Simulation summary

With r2SCAN+rVV10, we obtain for a short-circuited Pt(111)/wurtzite Al0.67Sc0.33N(0001)/Pt(111) capacitor (8 cation planes thick, ordered alloy with zigzag chains of the rarer cation, fcc Pt strained to fit the film, single domain, with In in place of all the outermost cations at its top interface, polarized away from the top interface) (remark: not checked against measurements; an interface reacted) a P⊥(mid-film)/P⊥(bulk) of 97 %.